Simulation summary

zinc blende CdTe (space group F-43m), missing cadmium atom (v_Cd), net magnetization 1 μB (q = -1), 0 μB (q = -2)
functional: DD-r2SCAN
remark: one charge is never the lowest (negative U); from an extrapolated curve; such barriers missed their lab check, and real ones can be far lower
Marcus capture barrier (electron capture at charge -1): 1.00 eV
classical capture barrier from the configuration-coordinate curves (hole capture at charge -2): 0.18 eV
Marcus capture barrier (hole capture at charge -2): 0.09 eV